Calculated properties

Formula  Symmetry  System  Functional  Remark  Result
diamond cubic silicon  Fd3̄m  (Pt_Si + Al_Si) complex, charge 0, spin 1/2, about C1 symmetry, nucleus: Al with 3 Si at 2.43 to 2.45 Å and 1 Pt at 2.44 Å, part of the defect, 3.86 Å from the atom with the most spin  DD-PBE0 on HSE06 geometries  the isotropic part lacks core polarization  a_iso(²⁷Al) -11.8 MHz; axial part b of the aluminum-27 hyperfine interaction (A∥ = A_iso + 2b) -0.89 MHz
gas-phase reaction H2O + Si(OH)3(Si(OH)3) → SiH(OH)3 + Si(OH)4  -  second reactant: a molecular model of an oxygen vacancy, which is an Si-Si bond; surface modeled: silica  transition-state theory with Eckart tunneling on PW6B95-D3(BJ)//ωB97X-D3(BJ)  not checked against measurements  log10 rate constant (cm3 molecule-1 s-1, 100 °C, high-P limit) -31.6; log10 rate constant (cm3 molecule-1 s-1, 200 °C, high-P limit) -27.9; log10 rate constant (cm3 molecule-1 s-1, 300 °C, high-P limit) -25.5; log10 rate constant (cm3 molecule-1 s-1, 400 °C, high-P limit) -23.8
gaseous V(O)H2⁻  -  triplet, anion of: dihydridooxovanadium  PBE0-D3(BJ)//ωB97X-D3(BJ)  the singlet is spin-contaminated, so the true gap is probably about twice this  electronic energy of the singlet state with respect to the triplet state 0.33 eV
dissociation of adsorbed C₂H₆ into 2 adsorbed CH₃ on Rh(111)  -  -  harmonic transition-state theory on optB88-vdW//rev-vdW-DF2  the same calculation in rev-vdW-DF2 missed its lab check on barriers  log10 of the rate constant of the forward reaction in s⁻¹ at 200 °C -9.1; log10 of the rate constant of the forward reaction in s⁻¹ at 300 °C -5.5; log10 of the rate constant of the forward reaction in s⁻¹ at 400 °C -3.0; log10 of the reverse reaction rate per site in s⁻¹ at unit coverages and 300 °C -1.4; log10 of the reaction probability per gas-surface collision at 300 °C -16.7
Si vacancy on Ni/Si-terminated fluorite NiSi2(110)  -  bulk-truncated surface  DFT (r2SCAN)  not checked against measurements; this ideal face wouldn't be stable in equilibrium  Vineyard attempt frequency along [1̄10] 42 THz; size of the imaginary frequency along the reaction coordinate at the transition state, migration along [1̄10] 2.5 THz
O vacancy defect near the interface of an amorphous SiO₂ film with a β-Ga₂O₃(2̄01) substrate  -  1.4 Å from interface 1 in a-SiO₂, coordinated by 2 Si  HISS  one site in one model; shallow levels aren't counted  stable charge with the Fermi level at the VBM of β-Ga2O3 2 e; stable charge with the Fermi level at the CBM of β-Ga2O3 0.00 e
tantalum hemicarbide (Ta₂C)  P3̄m1  W solute, rich limits from the elemental reference phases or the onset of spontaneous vacancy formation, neglecting secondary compound phases  RPBE on r2SCAN geometries  the same calculation in r2SCAN missed its lab check  activation energy for Ta-vacancy-mediated diffusion at equilibrium under Ta-rich conditions, referenced to the most stable site 8.76 eV; equilibrium Ea for Ta-vacancy-assisted diffusion from the ground-state site, C-rich 7.76 eV
electron-induced loss of a singly charged hydrogen cation from gas-phase NbH₄ leaving neutral NbH₃ and 2 free electrons  -  -  ωB97M-V//ωB97X-D3(BJ)  not checked against measurements; a structure keeps a stray imaginary mode  thermochemical threshold at 0 K 16.18 eV